1. cubic Cu (copper) (space group Fm3̄m, cubic), cleavage along a (111) plane doped with S at Cu sites, 1 S per primitive in-plane unit cell (planar density 18.09 × 10¹⁴ cm⁻²), electrically neutral cell, fracture plane between layers originally 2.06 Å apart: r²SCAN (remark: this method missed its lab check) change in relaxed cleavage energy per sulfur atom (energy of segregation from the crystal to the cleaved surface, negative means embrittlement) -0.76 eV, relative shift of the relaxed separation work from the pure-crystal value -70.5 %